Computed values

cuprite-type disilver oxide; DFT (PBEsol); elastic stiffness constant C11: 89.54 GPa; elastic stiffness constant C12: 87.28 GPa; elastic stiffness constant C44: -2.13 GPa
HfS3 (hafnium trisulphide) (space group P21/m, #11), +4.5% isotropic strain within the (001) plane; PBE+D3(BJ); V/N: 21.1 A^3/atom